Calculated properties

Pb migration along Si¹⁺–O–Si⁴⁺ at the Si(110)/SiO2 interface (model A, crossing 8, Si–O–Si angle 135°) | HSE06 | total-energy change for the migration step: 1.19 eV
S hopping along Si⁴⁺-O-Al(for Si⁴⁺) in amorphous SiO2, model A (across 3: Si-O-Si 123°) at -2.1% strain with charge -1 | HSE06 | total-energy change for the migration step: 0.100 eV
N migration along O-Si⁴⁺-O in a-SiO2 under +4.5% strain (model A, around site 59, Si-O-Si angles 133° and 174°) | HSE06 (VASP, on relaxed structures, mesh: 1, repeats: 2x2x1) | total-energy change for the migration step: 1.16 eV
Li migration in the +1 charge state along O-Si⁴⁺-O at the Si(001)/SiO2 interface under -1.5% strain (model B, around site 21, Si-O-Si angles 150° and 141°) | HSE06 (VASP, on relaxed structures, arrangements: 3, cutoff ev: 600, force limit: 0.03) | total-energy change for the migration step: -0.620 eV
Si diffusion step in model B of non-crystalline SiO2 (O-Si⁴⁺-O route around site 19, Si-O-Si bridges at 127° and 144°) | HSE06 | total-energy change for the migration step: 0.700 eV
sulfur migrating along the Si(0)-Si(III)-O linkage at the interface between (111) silicon and SiO2 (model E, entry 33, 2.43 Å Si-Si bond, 131° Si-O-Si bridge angle) | HSE06 (VASP, on a learned potential's structure, cutoff ev: 600, fock grid: Normal) | total-energy change for the migration step: 3.88 eV
arsenic migrating along Si⁰-Si¹⁺-O at a thick interface between (001)-oriented silicon and SiO2 (structure G, entry no. 22, 2.34 Å Si-Si bond, 137° Si-O-Si angle) | HSE06 | total-energy change for the migration step: 2.24 eV
Si⁴⁺→O→Al hop of Se in -2.1%-strained, Al-substituted a-SiO2 (Al on Si⁴⁺ site, charge state q = -1, model B, across no. 1, θ(Si–O–Si) = 114°) | HSE06 (CP2K, on a learned potential's structure) | total-energy change for the migration step: -0.690 eV
B hopping along Si³⁺-Si³⁺-Se(for O) at a thick Si(001)/SiO2 interface, model G (entry 3: Si-Si 2.28 Å, Si-O-Si 126°) | HSE06 (VASP, on relaxed structures, arrangements: 3) | total-energy change for the migration step: 0.870 eV
single H atom moving along the O–Si⁴⁺–O linkage around site no. 12 (θ(Si–O–Si) = 136°, 139°) at the model A Si(001)–SiO2 interface with a total charge of +1 | r2SCAN (CP2K, relaxed) | total-energy change for the migration step: 0.520 eV
B migration path Si(0)-Si(+2)-O at the SiO2-on-Si(001) interface (model A, entry 34, Si-Si spacing 2.38 Å, Si-O-Si angle 142 deg) | r2SCAN (VASP, relaxed, mesh: 4) | total-energy change for the migration step: -0.400 eV